DFT results

- monoclinic HfO2 (space group P21/c), N on O's site next to Sn on Hf's site: PBE0 (remark: the host may rearrange around N_O–Sn_Hf(+5); N_O(+5) may not be converged) pairing energy (positive means attraction) for N_O (q = +5) + Sn_Hf (q = 0) → (N_O–Sn_Hf) (q = +5) -0.03 eV
- diamond-cubic germanium, indium-arsenic pair (In_Ge–As_Ge): r2SCAN meta-GGA pairing energy (positive means attraction) for As_Ge (q = +1) + In_Ge (q = -1) → (As_Ge–In_Ge) (q = 0) 0.61 eV
- zinc-blende SiGe, oxygen-vacancy pair (Oᵢ–v_Ge), ordered mixed crystal: r2SCAN meta-GGA (remark: v_Ge–O_i(-2) can rearrange into a lower defect; the host may rearrange around v_Ge–O_i(-2); v_Ge–O_i can rearrange into a lower defect; v_Ge(-2) can rearrange into a lower defect) pairing energy (positive means attraction) for v_Ge (q = -2) + Oᵢ (q = 0) → (v_Ge–Oᵢ) (q = -2) 2.41 eV
- wurtzite gallium nitride (space group P6₃mc, no. 186), magnesium-aluminum pair (Mg_Ga–Al_Ga): HSE06 hybrid DFT pairing energy (positive means attraction) for Fermi energy at the valence band edge 0.03 eV, pairing energy (positive means attraction) for Fermi energy at mid-gap 0.03 eV, pairing energy (positive means attraction) for Fermi energy at the conduction band edge 0.03 eV, pairing energy (positive means attraction) for neutral defects 0.03 eV
- orthorhombic disilicon dinitride oxide (space group Cmc2₁, no. 36), nitrogen-boron pair (N_O–B_Si): HSE06 hybrid DFT pairing energy (positive means attraction) for Fermi energy at the valence band edge 1.85 eV, pairing energy (positive means attraction) for Fermi energy at mid-gap -0.84 eV, pairing energy (positive means attraction) for Fermi energy at the conduction band edge -1.28 eV, pairing energy (positive means attraction) for neutral defects 1.11 eV
- alpha-quartz silica, sodium-carbon pair (Naᵢ–C_O): PBE0 pairing energy (positive means attraction) for C_O (q = -1) + Naᵢ (q = +1) → (C_O–Naᵢ) (q = 0) 1.54 eV, pairing energy (positive means attraction) for C_O (q = -2) + Naᵢ (q = +1) → (C_O–Naᵢ) (q = -1) 2.88 eV
- beta-gallium oxide, magnesium-iron pair (Mg_Ga–Fe_Ga): HSE06 hybrid DFT pairing energy (positive means attraction) for Fermi level at the host's own trapped hole's level 0.29 eV, pairing energy (positive means attraction) for Fermi energy at mid-gap 0.04 eV, pairing energy (positive means attraction) for Fermi energy at the conduction band edge -0.35 eV, pairing energy (positive means attraction) for neutral defects 0.44 eV
- 4H-silicon carbide (space group P6₃mc, no. 186), gallium-boron pair (Ga_Si–B_C): HSE06 hybrid DFT pairing energy (positive means attraction) for B_C (q = 0) + Ga_Si (q = 0) → (B_C–Ga_Si) (q = 0) 1.23 eV, pairing energy (positive means attraction) for B_C (q = 0) + Ga_Si (q = -1) → (B_C–Ga_Si) (q = -1) 0.43 eV, pairing energy (positive means attraction) for B_C (q = -1) + Ga_Si (q = -1) → (B_C–Ga_Si) (q = -2) -0.84 eV
- alpha-alumina, zirconium-titanium pair (Zr_Al–Ti_Al): HSE06 hybrid DFT pairing energy (positive means attraction) for Ti_Al (q = +1) + Zr_Al (q = +1) → (Ti_Al–Zr_Al) (q = +2) -0.35 eV, pairing energy (positive means attraction) for Ti_Al (q = 0) + Zr_Al (q = +1) → (Ti_Al–Zr_Al) (q = +1) 0.13 eV, pairing energy (positive means attraction) for Ti_Al (q = 0) + Zr_Al (q = 0) → (Ti_Al–Zr_Al) (q = 0) 1.22 eV, pairing energy (positive means attraction) for Ti_Al (q = -1) + Zr_Al (q = 0) → (Ti_Al–Zr_Al) (q = -1) 1.07 eV, pairing energy (positive means attraction) for Ti_Al (q = -1) + Zr_Al (q = -1) → (Ti_Al–Zr_Al) (q = -2) 0.69 eV
- beta-silicon nitride, oxygen-carbon pair (Oᵢ–C_N): r2SCAN meta-GGA (remark: the host may rearrange around C_N–O_i(-3); the host may rearrange around O_i(-2)) pairing energy (positive means attraction) for C_N (q = -1) + Oᵢ (q = -2) → (C_N–Oᵢ) (q = -3) -0.78 eV
- tetragonal hafnium silicate (space group I4₁/amd, no. 141), oxygen–hafnium divacancy (v_O–v_Hf): r2SCAN meta-GGA (remark: the host may rearrange around v_Hf–v_O(+2)) pairing energy (positive means attraction) for v_Hf (q = 0) + v_O (q = +2) → (v_Hf–v_O) (q = +2) 1.82 eV
- h-BN (space group P63/mmc), Mg on B's site next to N on B's site: HSE06 hybrid DFT (remark: Mg_B–N_B(-2) has rearranged away from the named sites; some electrons of Mg_B–N_B(-2) may be the host's own; the host may rearrange around Mg_B–N_B(-2); the host may rearrange around N_B(-1)) pairing energy (positive means attraction) for Mg_B (q = -1) + N_B (q = -1) → (Mg_B–N_B) (q = -2) 0.69 eV
- hexagonal lanthanum oxide, silicon-silicon pair (Si_La–Si_La): r2SCAN meta-GGA (remark: the host may rearrange around Si_La–Si_La(-2)) pairing energy (positive means attraction) for Si_La (q = -1) + Si_La (q = -1) → (Si_La–Si_La) (q = -2) 0.76 eV
- monoclinic HZO (space group Pc, no. 7), lanthanum-fluorine pair (La_Hf–F_O), ordered mixed crystal: PBE0 (remark: the host may rearrange around F_O–La_Hf(+2); the host may rearrange around La_Hf(+1)) pairing energy (positive means attraction) for F_O (q = +1) + La_Hf (q = +1) → (F_O–La_Hf) (q = +2) 0.09 eV
- diamond cubic silicon, oxygen-germanium pair (Oᵢ–Ge_Si): HSE06 hybrid DFT pairing energy (positive means attraction) for Ge_Si (q = 0) + Oᵢ (q = 0) → (Ge_Si–Oᵢ) (q = 0) 0.00 eV
- wurtzite aluminum nitride, calcium-beryllium pair (Ca_Al–Be_Al): r2SCAN meta-GGA pairing energy (positive means attraction) for Be_Al (q = 0) + Ca_Al (q = 0) → (Be_Al–Ca_Al) (q = 0) 0.53 eV, pairing energy (positive means attraction) for Be_Al (q = -1) + Ca_Al (q = 0) → (Be_Al–Ca_Al) (q = -1) 0.60 eV, pairing energy (positive means attraction) for Be_Al (q = -1) + Ca_Al (q = -1) → (Be_Al–Ca_Al) (q = -2) -0.42 eV